Simulation summary

compound	symmetry	case	method	remark	result
LaRhNiGa2	P4/nmm	(100) surface, 8.5 Å film	PBEsol	-	N(E) within ~0.2 eV of E_F 0.733 states/eV per atom
PdAg5Sn2	P3m1	(11-20) surface, 7.7 Å film	LDA	doubtful	N(E) within ~0.2 eV of E_F 0.361 states/eV per atom
LaAu2ZnAl	I-4m2	(100) surface, 8.4 Å film	PBEsol	-	N(E) within ~0.2 eV of E_F 0.708 states/eV per atom
CoNi₂Se₄	C2/m	(001) face, t_film = 15.9 Å	BEEF-vdW	-	N(E) within ~0.2 eV of E_F 0.798 states/eV per atom
La2AgCu	P4/mmm	(110) surface, 13.1 Å film	r²SCAN+SOC	-	N(E) within ~0.2 eV of E_F 0.950 states/eV per atom
BiTeSe₄	P2/m	free-standing 2D crystal, 2 layers thick	r2SCAN	-	N(E) within ~0.2 eV of E_F 0.449 states/eV per atom
Ba₆O₅F	C2/m	(010) face, t_film = 5.8 Å	HISS	-	N(E) within ~0.2 eV of E_F 0.311 states/eV per atom
Sc₃SiN	-	(100)-cut slab, approximately 9 Å thick, indexed in the unit cell of the ordered structure	WC	-	N(E) within ~0.2 eV of E_F 0.895 states/eV per atom
AgSn	I4/m	(101) face, t_film = 8.9 Å	N12	-	N(E) within ~0.2 eV of E_F 0.417 states/eV per atom
Ti₃CN₂	P4/nmm	(100) face, t_film = 7.5 Å	HSE12s	-	N(E) within ~0.2 eV of E_F 0.313 states/eV per atom
Fe₃Al₂B₂	Cmmm	-	optB88-vdW	-	N(E) within ~0.2 eV of E_F 0.582 states/eV per atom; spin polarisation in the vicinity of the Fermi level 15.38 %; largest local magnetic moment (spin contribution) 1.004 μ_B
palladium monotelluride (PdTe)	R3m	(11-20) face, t_film = 22.1 Å	r²SCAN+rVV10	-	N(E) within ~0.2 eV of E_F 0.383 states/eV per atom
Fe3CoNi	P4mm	(110) surface, 5.2 Å film	PBEsol	-	N(E) within ~0.2 eV of E_F 1.109 states/eV per atom; spin polarisation in the vicinity of the Fermi level -59.18 %; largest local magnetic moment (spin contribution) 2.953 μ_B
MgHf₂Ir₃	P4/mmm	(101) face, t_film = 9.0 Å	MS0	-	N(E) within ~0.2 eV of E_F 0.490 states/eV per atom
La₂Ru₂Ga₂C	C2/m	(100) face, t_film = 12.9 Å	r²SCAN+SOC	-	N(E) within ~0.2 eV of E_F 0.577 states/eV per atom
Yb₃Co	Pnma	(100) face, t_film = 7.1 Å	HISS	-	N(E) within ~0.2 eV of E_F 0.530 states/eV per atom